First-principles data

## Al<sub>4</sub>Ni<sub>3</sub>Co (space group Pm)
r2SCAN meta-GGA results
electronic DOS in a window of about ±0.2 eV centered on the Fermi energy: 0.382 states/eV per atom

## MnCoF4 (space group Cmmm), +0.8% uniaxial strain along [100]
DFT (PBEsol) results
unit-cell edge length a: 6.760 Å
lattice parameter b: 6.710 Å
lattice parameter c: 3.198 Å
density: 4.347 g/cm^3
average nearest-neighbour interatomic distance: 2.033 Å
shortest F nearest-neighbour distance: 2.009 Å

## CdSn<sub>3</sub>O<sub>4</sub> (space group C2/m)
DFT-LDA results
remark: doubtful: it relaxed to a cell whose proportions differ from the given one's by over 8%
reciprocal of the direction-averaged inverse hole effective mass: 0.636 m0

## SnSiTe (space group P4/nmm), +2.4% biaxial strain in the (001) plane
r2SCAN+rVV10 results
remark: doubtful
strain energy per atom: 11.61 meV atom⁻¹

## AlAg (space group Pmmn), -1.2% biaxial strain in the (010) plane
RPBE results
remark: doubtful
strain energy per atom: 1.650 meV atom⁻¹

## NbScC<sub>2</sub> (space group R-3m), +1% biaxial strain in the (0001) plane, other dimensions held
vdW-DF-C09 results
remark: doubtful: it includes the strain energy of another functional's geometry
strain energy per atom: 10.61 meV atom⁻¹

## Mg2PdZn (space group P4/mmm), -2% uniaxial strain along [110]
DFT (PBEsol) results
average volume per atom: 16.2 Å³ per atom

## Ga<sub>3</sub>P<sub>2</sub>As (space group P3m1), +0.75% uniaxial strain along [0001]
PET-OMat-S (machine-learned potential) results
remark: without LO-TO splitting
highest phonon wavenumber at q = 0 (without LO–TO splitting): 350 1/cm